Computed values

## WPt2Ni in P4/mmm
PET-OMat-S (machine-learned potential) results
highest Γ-point phonon frequency of the simulation cell: 196.0 1/cm

## orthorhombic Rb2Cu2SSe in Amm2
DFT (PBEsol) results
lowest zone-center optical phonon frequency (negative if imaginary): 30.81 1/cm
average high-frequency dielectric constant: 4.543
directionally averaged long-wavelength refractive index: 2.131

## rhombohedral Cs2SnS2O8 in R-3m
DFT (PBEsol) results
CBM effective mass: 1.15 m_e

## tetragonal Y4AuZn in P4/mmm
SevenNet-0 (machine-learned potential) results
formation energy: -0.43 eV/atom